| Crystal | Symmetry | Theory | Volume per atom [A^3/atom] |
|---|---|---|---|
| AgAuSe | Cmme | r²SCAN | 23 |
| Au5Ge2As3 | No. 139 | r2SCAN+rVV10 | 19 |